DFT results

Hf2Ir5Mn [Amm2]
functional: rSCAN
magnetic moment: 0.46 μB per atom